First-principles data

F on O's site in amorphous In-Ga-Zn oxide (In:Ga:Zn = 1:1:2), at an O site originally bonded to Zn at 1.94 Å, Zn at 2.00 Å, In at 2.12 Å, Ga at 2.14 Å, Fermi level at the conduction band minimum, against ½F2 and ½O2
functional: r2SCAN
remark: a learned potential made the glass; not checked against measurements; one site in one model; in a larger cell the conduction band may take its electrons
ΔE_f (charge -1): 0.75 eV

amorphous gallium zinc oxide (Ga:Zn = 1:2) with self-trapped holes forming a peroxide defect of charge +2, on atoms within a few Å of an O site at the top of the valence band, originally bonded to Ga at 1.82 Å, Zn at 1.90 Å, Zn at 1.92 Å, Fermi level at the conduction band minimum, against the perfect film
functional: r2SCAN
remark: a learned potential made the glass; not checked against measurements, and a related check on crystals missed; one site in one model; the holes would rather be in the valence band
ΔE_f (charge +2): 3.35 eV